First-principles data

SG4 predicts that a (001)-oriented slab of Al<sub>8</sub>Ir<sub>2</sub>Rh (≈11-Å-thick layer, indices in the ordered crystal's lattice basis) has an electron work function of 4.59 eV.
DFT (r2SCAN) predicts that the (010) surface of Ta2NbAsP2 [Amm2] (10.0 Å film) has an electron work function of 4.28 eV.
DFT-PBEsol predicts that the (11-20) face of Au<sub>2</sub>CaSn<sub>2</sub>Sr [P-3m1] (thickness t = 4.8 Å) has an electron work function of 3.49 eV.
mBEEF predicts that the (001) face of pyrite N<sub>2</sub>Pd (thickness t = 12.1 Å) has an electron work function of 4.32 eV.
rVV10 gives an isolated sheet of MnSe<sub>4</sub>Sn [P2/m] (number of layers: 2) an electron work function of 5.69 eV.
DFT (r2SCAN) gives the (110) face of AuNb<sub>3</sub> [P4/mmm] (thickness t = 9.5 Å) an electron work function of 4.38 eV.
DFT-PBEsol gives the (010) face of BRu [Immm] (thickness t = 4.9 Å) an electron work function of 5.57 eV.
hybrid DFT (HSE06) gives the (010) face of Ca<sub>2</sub>Cu<sub>2</sub>Ga [C2/c] (thickness t = 8.3 Å) an electron work function of 3.05 eV.
DFT (r2SCAN) predicts that the (001) face of rocksalt NTh [Fm-3m] (thickness t = 10.2 Å) has an electron work function of 2.62 eV. Measurements on NTh (Fm-3m) find a work function of 3.1 eV.
DFT (LDA) predicts that the (010) surface of InGaAl2N4 [C2/m] (4.5 Å film) has an electron work function of 4.86 eV.
hybrid DFT (HSE06) gives the (100) face of AuHfTa [P4/nmm] (thickness t = 8.6 Å) an electron work function of 3.76 eV.
DFT-PBEsol gives the (100) face of Cu<sub>2</sub>MnZn<sub>6</sub> [C2/m] (thickness t = 10.5 Å) (remark: not the ground state) an electron work function of 4.00 eV.
optB88-vdW gives the (11-20) face of AlBa<sub>2</sub>Pd<sub>6</sub>Sb [R-3m] (thickness t = 13.7 Å) (remark: doubtful: the cells may differ in a second way, such as a distortion that only some of them made, so their differences needn't come from the stated change) an electron work function of 4.10 eV.
DFT-PBEsol predicts that a (001)-oriented slab of Mg<sub>2</sub>O<sub>3</sub>Zn (thickness ≈ 13 Å, indexed as {100} in the underlying cubic cell, Cu substituted for the outermost Zn) has an electron work function of 5.43 eV.
DFT (r2SCAN) predicts that the (001) face of InRh<sub>4</sub>Sn<sub>6</sub> [I-42m] (thickness t = 14.5 Å) has an electron work function of 4.68 eV.
rev-vdW-DF2+U predicts that a sheet of MnPtSe4 [C2/m] (1 layer) (remark: not the ground state; doubtful) has an electron work function of 5.52 eV.
WC predicts that the (11-20) face of AuBaO<sub>2</sub> [P6<sub>3</sub>/mmc] (thickness t = 10.5 Å) has an electron work function of 4.31 eV.
hybrid DFT (HSE06) predicts that the (10-10) face of Al<sub>3</sub>MnSi<sub>2</sub>Zr<sub>3</sub> [P-62m] (thickness t = 22.7 Å) has an electron work function of 3.60 eV.
DFT-PBEsol gives the (001) face of Ge<sub>2</sub>Ru<sub>2</sub>Sr [Fddd] (thickness t = 9.7 Å) an electron work function of 3.43 eV.
mBEEF gives the (10-10) face of HfMg<sub>2</sub>Pt<sub>3</sub> [P-3m1] (thickness t = 7.9 Å) an electron work function of 3.99 eV.
DFT (r2SCAN) gives the (110) face of Ir<sub>2</sub>VZn [P4/mmm] (thickness t = 3.9 Å) an electron work function of 4.91 eV.
DFT (r2SCAN) gives the (100) face of CaLa<sub>2</sub>Ni<sub>2</sub> [Cmmm] (thickness t = 8.3 Å) an electron work function of 2.30 eV.
hybrid DFT (HSE06) predicts that the (110) face of HgS<sub>2</sub>Sn [P-1] (thickness t = 9.2 Å) (remark: doubtful) has an electron work function of 4.81 eV.
hybrid DFT (HSE06) gives the (010) face of Ga<sub>2</sub>La<sub>3</sub>Ni<sub>4</sub> [C2/m] (thickness t = 6.3 Å) an electron work function of 2.83 eV.
BEEF-vdW gives the (010) face of GeNiPt<sub>5</sub>Si<sub>2</sub> [Amm2] (thickness t = 11.5 Å) an electron work function of 5.31 eV.
hybrid DFT (HSE06) gives the (11-20) face of Nb<sub>2</sub>Ta<sub>6</sub>Ti [P-3m1] (thickness t = 4.6 Å) an electron work function of 4.64 eV.
hybrid DFT (HSE06) gives the (10-11) face of Al<sub>4</sub>CuNi<sub>2</sub> [R-3m] (thickness t = 10.4 Å) an electron work function of 4.30 eV.
DFT (LDA) predicts that an isolated sheet of Bi<sub>2</sub>GeSe<sub>4</sub> [R3m] (number of layers: 1) (remark: doubtful) has an electron work function of 5.09 eV.
vdW-DF3-opt2 gives the (10-10) face of Al<sub>3</sub>RhSc<sub>3</sub>Si<sub>2</sub> [P-62m] (thickness t = 17.1 Å) an electron work function of 3.68 eV.
DFT (LDA) gives the (100) face of Al<sub>3</sub>Cu<sub>8</sub> [C2/m] (thickness t = 11.9 Å) an electron work function of 4.70 eV.
r2SCAN+SOC gives the (11-20) face of BaLaPd<sub>2</sub>Sb<sub>2</sub> [P-3m1] (thickness t = 4.6 Å) an electron work function of 4.13 eV.
DFT (r2SCAN) gives the (110) face of CrNbRuTa [P4mm] (thickness t = 10.9 Å) (remark: doubtful: the cells may be in different spin or electronic states, so their differences needn't come from the stated change) an electron work function of 4.59 eV.